First-principles data

According to HSE, rhombohedral InGa5AlAs7 (R3m, #160) has a calculated band gap of 1.10 eV.
According to GGA-PBEsol, rhombohedral Lu2BiTe (R-3m, #166) has an elastic Debye temperature of 201.7 K.